* 2H-aluminium nitride, nearest-neighbor Hᵢ–Nᵢ pair, charge +1, spin 1/2, about C1 symmetry, nucleus: N with 4 Al at 1.85 to 1.90 Å, 2.77 Å from the atom with the most spin: HSE site-projected net spin of p character (PAW sphere) 0.016 electrons
* gaseous B(OH)2, name: dihydroxoboron: ωB97M-V//ωB97X-D3(BJ) (remark: not checked against measurements) IE_v 8.36 eV, adiabatic ionisation energy 6.64 eV, vertical electron affinity EA_v 0.31 eV, adiabatic EA 0.56 eV, anion vertical electron detachment energy (VEDE) 0.88 eV
* gaseous Hf(NMe2)⁺, singlet, cation of: (dimethylamido)hafnium: ωB97X-D3(BJ) Hirshfeld charge on Hf 0.87 e, Hirshfeld charge of the dimethylamido group 0.13 e
* alpha-aluminium oxide (R-3c, #167), Cr_Al defect: HSE (remark: less sure for a partly filled d or f shell; the host's gap may be too narrow; this method missed its lab check) (0/+) defect level above the top of the valence band 1.49 eV, (0/+) defect level below the bottom of the conduction band 6.62 eV, (-/0) defect level above the top of the valence band 5.92 eV, (-/0) defect level below the bottom of the conduction band 2.19 eV, (2-/-) defect level above the top of the valence band 7.78 eV, (2-/-) defect level below the bottom of the conduction band 0.33 eV
* SiC (P63mc), stacking fault (4,1) on (0001), 4H polytype, Zhdanov numbers counted towards the Si face, repeated every 53 Å: r²SCAN (remark: not checked against measurements) calculated narrowing of the energy gap Eg 0.432 eV, valence band maximum relative to that of the perfect crystal 0.000 eV, conduction band offset relative to the perfect crystal (positive upward) -0.432 eV
* (010) surface of YF₃, reaction Y* + F* + SiCl4(g) → YCl* + SiFCl3(g) at a top Y atom (originally bonded to 8 F), 1.66 nm² cell: RPBE//r2SCAN+rVV10 (remark: not checked against measurements) energy change on ligand uptake -0.16 eV
* gas-phase negative ion formation via e⁻ + CF₃OCF₃ → CF₃OCF₂ + F⁻, parent molecule: bis(trifluoromethyl) ether: ωB97M-V//ωB97X-D3(BJ) (remark: not checked against measurements) thermodynamic energy threshold E_thr at 0 K 2.10 eV
* gaseous CF2CFCF2CF2: ωB97M-V//ωB97X-D3(BJ) (remark: not checked against measurements) adiabatic EA 2.01 eV
* CH₄ on clean Pd(111), coverage 0.95 per nm², intact: r2SCAN+rVV10 E_def,surf 0.00 eV, adsorbate deformation energy 0.00 eV, interaction energy between the deformed adsorbate and the deformed surface -0.25 eV, E_ads,nl (nonlocal dispersion part of the adsorption energy) -0.14 eV, adsorption ΔZPE 0.00 eV, highest harmonic wavenumber of the adsorbate 3129 1/cm
* H₂S* on bixbyite In₂O₃(111) fluorinated with 3.4 bridging F per nm², coverage 0.56 per nm², intact: r2SCAN+rVV10 (remark: not checked against measurements; at best metastable, as a reacted form is lower in r2SCAN+rVV10) electronic adsorption energy ΔE_ads, exothermic negative -0.88 eV
* surface decomposition of SiBr₂Cl₂* to SiBrCl₂* + Br* on the Si termination of TiSi₂(111) in the C54 phase: harmonic transition-state theory on r2SCAN+rVV10//rev-vdW-DF2 (remark: the same calculation in rev-vdW-DF2 missed its lab check on barriers) log10 of the rate constant of the forward reaction in s⁻¹ at 200 °C 7.1, log10 of the rate constant of the forward reaction in s⁻¹ at 300 °C 8.1, log10 of the rate constant of the forward reaction in s⁻¹ at 400 °C 8.8, log10 of the reverse rate constant in s⁻¹ at 300 °C, per site at unit coverages 0.2, log₁₀ of the surface reaction probability per collision from the gas phase at 300 °C -5.4
* tetragonal dimolybdenum boride: optB88-vdW//rev-vdW-DF2 (remark: not checked against measurements) ΔGf(200 °C), harmonic approximation -0.300 eV per atom, ΔGf(300 °C), harmonic approximation -0.302 eV per atom, ΔGf(400 °C), harmonic approximation -0.304 eV per atom
* amorphous InGaZnO4, O atom (bonded to 2 Ga and 2 Zn; to 1 Ga and 2 Zn without the defect; 3.00 Å from the defect) at interstitial H (charge -1; as a hydroxyl; nearest metals Zn at 2.3 Å, Ga at 2.5 Å, Zn at 2.8 Å, Ga at 2.9 Å and Ga at 3.2 Å): LAK on r2SCAN geometries (remark: such values missed their lab check; a learned potential made the glass; it may ionize in a larger cell; metals trap two of the electrons, and in HSE06 such forms are almost never as stable as charge +1; includes a lasting rearrangement of the glass) oxygen-17 quadrupolar coupling C_Q -1.95 MHz
* CF₄ on an amorphous SiO₂ film surface with [OH] = 4.1 nm⁻², coverage 0.69 per nm², intact: ωB97M-V//r2SCAN+rVV10 (remark: the same calculation in r2SCAN+rVV10 missed its lab check; one small patch, and a learned potential made the glass; the surface is metastable, as it has a lower form) electronic adsorption energy ΔE_ads, exothermic negative -0.35 eV
* scandium-doped wurtzite AlN (41.7% of cation sites), (0001) film at -2% biaxial strain, one quasi-random Al28Sc20N48 cell: GGA-PBEsol (remark: not checked against measurements) cell length a 3.252 Å, unit-cell dimension along the c axis 5.095 Å
* H₂S adsorbed on clean Ge(100)-(2×2), primitive cell, buckled dimers, coverage 0.78 per nm², intact: HSE06-D3//r2SCAN+rVV10 (remark: the same calculation in r2SCAN+rVV10 missed its lab check) electronic adsorption energy ΔE_ads, exothermic negative -0.84 eV
* aqueous conversion of [BF(OH)2] (trigonal planar, singlet) to [BF(OH)2(H2O)] (tetrahedral, singlet), balanced by liquid water: PBE0-D3(BJ)/SMD//B3LYP-D4 with no outer waters (remark: not checked against measurements) ΔG°(25 °C) 26.3 kJ mol⁻¹
* the gas-phase dissociative electron attachment e⁻ + Rh(chd) → Rh⁻ + chd, chd: 1,3-cyclohexadiene: r2SCAN-D4//ωB97X-D3(BJ) (remark: not checked against measurements; an atom's spin-orbit lowering may be too small) thermodynamic energy threshold E_thr at 0 K 1.18 eV
* dissociative ionization of gaseous CHF₂CF₂ by electron impact to give CHF₂ + CF₂⁺ + 2 e⁻, parent molecule: 1,1,2,2-tetrafluoroethyl radical: B2GP-PLYP-D3(BJ)//ωB97X-D3(BJ) (remark: not checked against measurements) thermodynamic energy threshold E_thr at 0 K 13.58 eV
* reaction W(CH3C(CH2)(CH3)N)* → W* + CH3C(CH2)(CH3)N* on Si-terminated tetragonal WSi2(112): harmonic transition-state theory on RPBE//rev-vdW-DF2 (remark: the saddle has no imaginary mode on a rigid slab; the barrier may be too low, as DFT didn't follow the whole path; a much lower path may exist; an earlier saddle may be higher) log10 of the rate constant of the forward reaction in s⁻¹ at 200 °C -9.7, log10 of the rate constant of the forward reaction in s⁻¹ at 300 °C -5.9, log10 of the rate constant of the forward reaction in s⁻¹ at 400 °C -3.3, log10 of the reverse rate constant in s⁻¹ at 300 °C, per site at unit coverages 2.8
* reaction Rh(Me-amd)(CO)2* → Rh(CH3NC(CH3)NCH2)(CO)2* + H* on Al/Rh-terminated RhAl(110), Me-amd: N,N'-dimethylacetamidinate: optB88-vdW//rev-vdW-DF2 (remark: this method puts whole depositions too far uphill) energy change of the surface reaction, each species adsorbed on its own -0.05 eV
* gas-phase dissociative electron attachment e⁻ + TiCpCl3 → TiCpCl2⁻ + Cl: ωB97M-V//ωB97X-D3(BJ) (remark: not checked against measurements) thermodynamic energy threshold E_thr at 0 K 1.84 eV
* W(CO)₆ on β-Si₃N₄(0001) with surface coverages of 6.0 NH₂/nm² and 6.0 NH/nm², coverage 0.67 per nm², intact: r2SCAN+rVV10 (remark: not checked against measurements; at best metastable, as a reacted form is lower in r2SCAN+rVV10) electronic adsorption energy ΔE_ads, exothermic negative -0.43 eV
* gas-phase reaction [B(tBu)3]2 → 2 B(tBu)3: ωB97M-V//PBE0-D3(BJ) (remark: not checked against measurements; the dimer is a loose pair) ΔH_diss(298 K) 20.8 kJ mol⁻¹, ΔGr at 298 K and 1 bar -34 kJ mol⁻¹, ΔGr at 500 K and 1 bar -76 kJ mol⁻¹, ΔGr at 700 K and 1 bar -118 kJ mol⁻¹
* Al(CH3CH(CH2)CH3)2(iPr-amd) adsorbed on Al/Co-terminated CoAl(110), iPr-amd: N,N'-diisopropylacetamidinate: r2SCAN+rVV10//rev-vdW-DF2 (remark: the same calculation in rev-vdW-DF2 missed its lab check on binding energies; the slab's lower magnetic state isn't used) harmonic-oscillator adsorption free energy at 10 Pa, 200 °C -0.18 eV, harmonic-oscillator adsorption free energy at 10 Pa, 300 °C 0.19 eV, harmonic-oscillator adsorption free energy at 10 Pa, 400 °C 0.55 eV
* rs-MgO (16-f.u. supercell, 1 Mg replaced with Ba), stress-free, space group Im-3m, pseudocubic axes a ≤ b ≤ c, single domain at 0 K and fixed strain: GGA-PBEsol (remark: the same calculation in r2SCAN+rVV10 missed its lab check; r2SCAN+rVV10 misses the rise in permittivity seen in real (Be,Mg)O films) mean zero-frequency dielectric permittivity ε(0) 21.0, static dielectric constant ε0 in the a direction 21.0, b-axis static k value 21.0, zero-frequency relative permittivity for E ∥ c 21.0
* Mo₂TaB₂ (P4/mbm, #127), r2SCAN structure: HSE06 + Boltzmann transport with a constant mean free path (remark: the same calculation in r2SCAN missed its lab check) ordinary RH at 295 K (H ∥ a, low-field limit, negative if electron-like) -1.91 ×10⁻¹⁰ m³/C, ordinary weak-field Hall coefficient at 295 K with the field along the c axis (negative for electron-like carriers) -2.64 ×10⁻¹⁰ m³/C, orientationally averaged weak-field ordinary Hall coefficient at 295 K -2.15 ×10⁻¹⁰ m³/C
* bare Cu(111), (cyclopentadienyl)tris(dimethylamido)hafnium adsorbed on a full inhibitor layer of hexanethiol (bound by HexSH → C6H13S* + ½ H2; 6.1 per nm²), less one molecule per cell,, 1.48 nm² cell: rev-vdW-DF2//r2SCAN+rVV10 (remark: not checked against measurements) energy of molecular adsorption, with negative values meaning bound -0.53 eV
* amorphous In-Ga-Zn oxide (In:Ga:Zn = 5:1:6), O atom (neighbours Zn at 1.90 Å (which has 3 O), Zn at 1.90 Å (4 O), In at 2.06 Å (6 O); 3.2 Å from the defect) at an O vacancy holding one H (charge -1; as H on metal; the missing O was bonded to 1 In, 1 Ga and 1 Zn; nearest metals In at 1.7 Å, In at 2.0 Å, In at 2.3 Å, Zn at 2.3 Å and Zn at 3.7 Å): r2SCAN ΔSCF (remark: not checked against measurements; a learned potential made the glass; the structure isn't a minimum in HSE06; metals trap two of the electrons, and in HSE06 such forms are almost never as stable as charge +1; without the cell's charged background, about 0.2 eV higher per unit of positive charge) O 1s core-level binding energy shift relative to the O average in the defect-free film -0.36 eV
* iridium(100) surface (Fm-3m, #225), unreconstructed: r2SCAN+rVV10 on rescaled PBEsol geometries (remark: not checked against measurements) specific surface energy 3.53 J/m2
* isolated system of one neutral strontium atom and one neutral tungsten atom, lowest electronic state found, spin-unrestricted: scalar-relativistic r2SCAN number of excess majority-spin electrons at a distance of 0.8 Å 0.00, number of excess majority-spin electrons at a distance of 0.9 Å 0.00, number of excess majority-spin electrons at a distance of 1 Å 2, number of excess majority-spin electrons at a distance of 1.1 Å 2, number of excess majority-spin electrons at a distance of 1.2 Å 2, number of excess majority-spin electrons at a distance of 1.3 Å 2
* reaction acac* + HI* → Hacac* + I* on Ni(111), Hacac: acetylacetone (enol), acac: acetylacetonate: r2SCAN+rVV10//rev-vdW-DF2 (remark: not checked against measurements) energy change of the surface reaction, each species adsorbed on its own -1.55 eV